Computed values

AlPSSe3 (P1, triclinic); HSE06 hybrid DFT (remark: doubtful); hole eff. mass (directional harmonic avg.): 0.848 mₑ
Ge4STe3 (C2/m, monoclinic); DFT (PBEsol) (remark: doubtful: the gap is so narrow that the bands may be inverted); hole eff. mass (directional harmonic avg.): 0.113 mₑ
Li2LaYTe4 (P2/m); mBJ; hole eff. mass (directional harmonic avg.): 0.702 mₑ
GaSiO3 (P-31m, trigonal); r²SCAN+D4; hole eff. mass (directional harmonic avg.): 0.609 mₑ
Y4N2Br5Cl (Cm); r2SCAN meta-GGA; hole eff. mass (directional harmonic avg.): 2.769 mₑ; highest phonon frequency at q = 0 for the cell used in the calculation: 591.5 cm-1; ΔE_mix vs. C2/m Y2NCl3 and C2/m Y2NBr3: -2.516 meV per atom
Pb4SSe2Te (R3m); optB88-vdW (remark: doubtful); hole eff. mass (directional harmonic avg.): 0.134 mₑ
Zn4HgCdSe6 (P3m1, trigonal); DFT-LDA (remark: doubtful: the gap is so narrow that the bands may be inverted); hole eff. mass (directional harmonic avg.): 0.142 mₑ
Lu2AlGaN4 (C2/m); mTASK; hole eff. mass (directional harmonic avg.): 0.472 mₑ
NiCuGe3O8 (Cm, monoclinic); PBEsol+U (remark: doubtful); hole eff. mass (directional harmonic avg.): 1.675 mₑ
BiBa2K2Sb (P-4m2, tetragonal), 1 + 1 superlattice; AM05 (remark: doubtful); hole eff. mass (directional harmonic avg.): 1.156 mₑ
Cd2SiGePAs3 (P1, triclinic); MS0; hole eff. mass (directional harmonic avg.): 0.159 mₑ
AlInScN3 (P3m1, trigonal); DFT (PBEsol); hole eff. mass (directional harmonic avg.): 0.684 mₑ; shear modulus (VRH average): 127.2 GPa; E_Hill: 318.3 GPa; stiffness matrix element C11: 405.1 GPa; stiffness matrix element C12: 134.3 GPa
NaKCs2OAt2 (Immm, orthorhombic); HSE12s+SOC (remark: doubtful); hole eff. mass (directional harmonic avg.): 1.993 mₑ
Al4InN5 (R-3m, rhombohedral); mTASK; hole eff. mass (directional harmonic avg.): 0.757 mₑ
PtZr2S3Se3 (P3m1, trigonal); rVV10 (remark: doubtful: the gap is so narrow that the bands may be inverted); hole eff. mass (directional harmonic avg.): 0.657 mₑ
CuBa2LiP2 (P-6m2, hexagonal); DFT-LDA (remark: doubtful: the gap is so narrow that the bands may be inverted); hole eff. mass (directional harmonic avg.): 0.168 mₑ